Computed values

* CuPdO2 [I4122], transition: Néel: r2SCAN+U fit to orders θCW (fit to energies of magnetic configurations) -118 K